DFT results

## Al2SeS, sheet, two layers, turned 180°, Se over S
PBE+D3(BJ) results
remark: doubtful
electron affinity: 4.1 eV

## InGaSeTe, 2D sheet, 2L, θ = 0°, Se-over-hollow registry
DFT-LDA results
remark: doubtful
electron affinity: 4.7 eV

## indium monosulfide, 2D sheet, bilayer, one layer rotated by 180°, S at the hollow site
HSE06 hybrid DFT results
electron affinity: 4.4 eV

## GaSe, sheet, two layers, turned 180°, Se over Se
DFT-LDA results
electron affinity: 4.0 eV

## cadmium chloride, 2D sheet, bilayer, 0° twist, Cl over deeper-lying Cl
SCAN results
electron affinity: 4.1 eV

## Sb2Se2Te, 2D sheet, 2L, parallel orientation, Se eclipsing Se
r²SCAN+D3(BJ) results
electron affinity: 4.6 eV

## MoSeTe, 2D sheet, 180°-twisted bilayer, Te-on-Se stacking
r2SCAN meta-GGA results
remark: doubtful
electron affinity: 4.9 eV

## Bi2Te3, sheet
HSE06 hybrid DFT results
electron affinity: 4.2 eV

## WSeTe, 2D sheet, two monolayers in the same orientation, selenium above tungsten
DFT-LDA results
remark: doubtful
electron affinity: 3.4 eV

## tungsten disulfide, 2D sheet, bilayer, one layer rotated by 180°, S directly above S
RPBE results
electron affinity: 3.7 eV

## molybdenum diselenide, 2D sheet
HSE06 hybrid DFT results
electron affinity: 3.6 eV

## ScGe2SbS5, 2D sheet
HSEsol results
remark: doubtful
electron affinity: 5.5 eV

## Ge2SbBiSe5, sheet
DFT-LDA results
remark: doubtful
electron affinity: 5.0 eV

## tungsten dioxide, 2D sheet, bilayer, one layer rotated by 180°, O at the hollow site
DFT (PBE) results
electron affinity: 5.1 eV

## zirconium disulfide, 2D sheet, 2L, parallel orientation, S eclipsing S
DFT-LDA results
electron affinity: 5.9 eV

## BiSbSTe2, 2D sheet, 2L, parallel orientation, Te eclipsing Te
DFT-LDA results
remark: doubtful
electron affinity: 5.8 eV

## MoSTe, 2D sheet, 2L, θ = 0°, Te-over-hollow registry
DFT-LDA results
remark: doubtful
electron affinity: 5.9 eV

## HfSe2, sheet, two layers, turned 180°, Se over Se
r2SCAN meta-GGA results
electron affinity: 5.1 eV

## boron nitride, 2D sheet, 180°-twisted bilayer, N-on-B stacking
HSE06 hybrid DFT results
remark: doubtful: the step to a band edge, which was taken from another method's bands, may not hold here
electron affinity: 0.8 eV

## GeBi2Te4, 2D sheet
DFT-LDA results
electron affinity: 4.5 eV

## Bi2Se2Te, 2D sheet, bilayer, one layer rotated by 180°, Se directly above Se
r2SCAN meta-GGA results
electron affinity: 4.7 eV

## tin disulfide, 2D sheet, 180°-twisted bilayer, S-on-Sn stacking
HSE06+D3(BJ) results
electron affinity: 5.0 eV

## molybdenum ditelluride, 2D sheet
HSE06 hybrid DFT results
electron affinity: 3.6 eV

## Sb2SSeTe, 2D sheet, two monolayers in the same orientation, tellurium above sulfur
PBEsol+D3(BJ) results
remark: doubtful
electron affinity: 5.6 eV

## nickel bromide, 2D sheet
PBE+D3(BJ) results
electron affinity: 5.2 eV

## Sb2SeTe2, sheet, two layers, turned 180°, Te over Sb
r²SCAN+D3(BJ) results
remark: doubtful
electron affinity: 4.9 eV

## ZrSSe, 2D sheet, 180°-twisted bilayer, Se-on-Zr stacking
DFT (PBE) results
remark: doubtful
electron affinity: 5.3 eV

## platinum dioxide, 2D sheet
DFT-LDA results
electron affinity: 5.4 eV

## molybdenum disulfide, 2D sheet
optB86b-vdW results
electron affinity: 4.3 eV

## InGaS2, sheet, two layers, turned 180°, S over Ga
HSE06+D3(BJ) results
remark: doubtful
electron affinity: 3.9 eV

## lead bromide, 2D sheet, 180°-twisted bilayer, Br-on-Pb stacking
rev-vdW-DF2 results
electron affinity: 4.5 eV

## GaS, sheet, two layers, parallel, S over Ga
optB88-vdW results
electron affinity: 4.1 eV